Simulation summary

We ran DFT (r2SCAN) on Se substituted for the threefold-coordinated N of a dangling bond backed by three Ga, near the interface of SiO2 with the polar faces of GaN (SiO2/GaN interface 2, nitrogen-polar (000-1) orientation of the GaN, 1.1 Å into the GaN) (remark: one site in one model; not checked against measurements) and found that its passivation reaction energy (negative if exothermic) exchanging atoms with trigonal Se and N2 molecules (Fermi level at mid-gap of GaN) is -0.52 eV.